With r²SCAN with independent particles and HSE06's gap, at 589 nm, we obtain for defect chalcopyrite CdAl2Te4 (space group I-4) an optical birefringence at λ = 589 nm (provided ħω is below the direct bandgap) of 0.008 and a n at 589 nm (for ħω < direct E_g) of 2.96.
With r²SCAN+U with independent particles and r²SCAN+U's gap, at 589 nm, we obtain for CuNbO3F (space group P-1, triclinic) an optical birefringence at λ = 589 nm (provided ħω is below the direct bandgap) of 0.348 and a n at 589 nm (for ħω < direct E_g) of 2.25.
With r²SCAN with independent particles and G0W0's gap, at 589 nm, we obtain for GeNb2O6 (space group C2/c) an optical birefringence at λ = 589 nm (provided ħω is below the direct bandgap) of 0.231 and a n at 589 nm (for ħω < direct E_g) of 2.43.
With r²SCAN with independent particles and HSE06's gap, at 589 nm, we obtain for orthorhombic indium molybdate an optical birefringence at λ = 589 nm (provided ħω is below the direct bandgap) of 0.009 and a n at 589 nm (for ħω < direct E_g) of 1.85.
Calculations on orthorhombic calcium titanate with r²SCAN with independent particles and HSE06's gap, at 589 nm yield an optical birefringence at λ = 589 nm (provided ħω is below the direct bandgap) of 0.005 and a n at 589 nm (for ħω < direct E_g) of 2.31.
Calculations on BaCu2O2 (space group I41/amd) with r²SCAN+rVV10 with independent particles and HSE06's gap, at 589 nm yield an optical birefringence at λ = 589 nm (provided ħω is below the direct bandgap) of 0.050 and a n at 589 nm (for ħω < direct E_g) of 2.39.
Calculations on SrCu2O2 (space group I41/amd) with r²SCAN+rVV10 with independent particles and HSE06's gap, at 589 nm yield an optical birefringence at λ = 589 nm (provided ħω is below the direct bandgap) of 0.087 and a n at 589 nm (for ħω < direct E_g) of 2.37.
Calculations on MgV2O5 (space group Cmcm, orthorhombic) with r²SCAN+U with independent particles and r²SCAN+U's gap, at 589 nm yield an optical birefringence at λ = 589 nm (provided ħω is below the direct bandgap) of 0.245 and a n at 589 nm (for ħω < direct E_g) of 2.14.